DFT results

* cubic ordered HgSe0.25S0.75 (P-43m, No. 215): PBEsol volume per atom 26.4 Å^3/atom
* hexagonal SiC (P63/mmc, No. 194), V(C) (q = 0) defect, 36-atom cell: PBEsol (remark: doubtful) mean density of states in a window of roughly ±0.4 eV centred on EF 0.084 states/eV per atom
* HfSiTe (P4/nmm), neutral Te-on-Si antisite, 24-atom cell, from the pure elements: r²SCAN+D3(BJ) E_f 0.85 eV
* GaN, slab model of the (10-10) surface, about 8 Å thick, with In for the outermost Ga: PBE0@PBE calculated lowest direct bandgap 1.932 eV
* TiGeSb (P4/nmm), (100) surface, 9.2 Å film: PBE (remark: doubtful: it includes the strain energy of another functional's geometry) surface energy 1.21 J/m2
* tetragonal ordered InP0.5As0.25Sb0.25 (P-4m2, No. 115), V(In) (q = 0) defect (next to 2 P and 2 Sb), under -0.75% of biaxial strain in the (001) plane, 32-atom cell: LDA calculated gap between the highest occupied and lowest unoccupied levels 0.000 eV
* trigonal ordered PtSSe0.5Te0.5 (P3m1, No. 156), freestanding sheet, 1 layer: PBE+D3(BJ) (remark: doubtful) electron affinity (EA) 5.50 eV
* orthorhombic WB4 (Immm, No. 71), Ta(W) defect, under +1.5% of biaxial strain in the (001) plane, 1 in 6: PBE (remark: doubtful: it includes the strain energy of another functional's geometry) energy of substitution -0.02 eV
* hexagonal Rb3Bi (0001) (P63/mmc, No. 194), 5.8 Å film: revPBE+D3(BJ) calculated lowest direct bandgap 0.331 eV
* Mg4Ti2SiGeO12 (R3): PBE volume per atom 10.0 Å^3/atom
* tetragonal Fe3PtPd2 (P4/mmm, No. 123): PBE (remark: without LO-TO splitting) top zone-centre optical mode 242 cm-1
* TiWSi4 (F222): optB86b-vdW (remark: doubtful: it includes the strain energy of another functional's geometry) formation enthalpy -0.41 eV per atom
* rhombohedral ZrNbC2 (11-20) (R-3m, No. 166), 9.6 Å film: PBE mean density of states in a window of roughly ±0.2 eV centred on EF 0.368 states/eV per atom
* orthorhombic ordered Mo0.75W0.25S2 (Imm2, No. 44), Sb(Mo) defect (site 2 of 2), 1 in 6: LDA (remark: doubtful) net spin magnetisation per cell 0.049 μB, maximum atom-resolved spin moment 0.012 μB
* orthorhombic K2MnTe2 (Ibam, No. 72), Sb(Te) defect, 25% Sb: revTPSS calculated maximum gap around the Fermi energy 0.539 eV, calculated gap between the highest occupied and lowest unoccupied levels 0.000 eV
* trigonal Mg2Zn3CdSSe5 (P3m1, No. 156): PBE+D3(BJ) direction-averaged hole mass mh (harmonic mean) 0.433 m_e